Simulation summary

BaSi7P10 [P1, #1] was studied in r2SCAN, where its computed max. energy gap near EF equals 1.011 eV and its computed E_LUMO − E_HOMO equals 1.011 eV.
Within HSE06, In_{Tl} in TlSnBr3 [R3c, #161] (substituted fraction x = 1/6) is found to have a computed max. energy gap near EF of 1.961 eV and a computed E_LUMO − E_HOMO of 1.961 eV.
Te_{As} in Al3AsSb2 [I-4m2, #119] (substituted fraction x = 1/9) was studied in HSE06, where its computed max. energy gap near EF equals 1.617 eV and its computed E_LUMO − E_HOMO equals 0.000 eV.
Hg2Zn2OF6 [Fd-3m, #227] was studied in HSE06, where its computed max. energy gap near EF equals 2.571 eV and its computed E_LUMO − E_HOMO equals 2.571 eV.